Simulation summary

| crystal | symmetry | theory | remark | formation energy per atom [eV atom⁻¹] |
|---|---|---|---|---|
| HfVN2 | Pmmn | PET-OMat-S (machine-learned potential) | not the ground state | -1.40 |